Simulation summary

We ran r2SCAN+rVV10 on CdRuBr₆ [C2, No. 5] and found that its E_hull (compound itself excluded from the hull) is 8 meV per atom.
We ran GGA-PBE on NaBH₄ [Cc, No. 9] and found that its E_hull (compound itself excluded from the hull) is 7 meV per atom.
We ran r²SCAN on Mn₉Be₅Si₁₃ [I4mm, No. 107] and found that its E_hull (compound itself excluded from the hull) is 3 meV per atom, its cohesive energy of the solid is 4.30 eV/atom and its DOS at the Fermi level is 0.24 per eV per atom.
We ran r2SCAN+rVV10 on NaCaBi [F4̄3m, No. 216] and found that its E_hull (compound itself excluded from the hull) is 27 meV per atom.